Computed values

Crystal & Space group & Method & Remark & E_mix (ref. RhPd8 and RhAu8, both I4/mmm) [meV atom⁻¹] \\
\hline
RhPdAu7 & Imm2 & MS-PBEl & doubtful: it includes the strain energy of another functional's geometry & -24.39 \\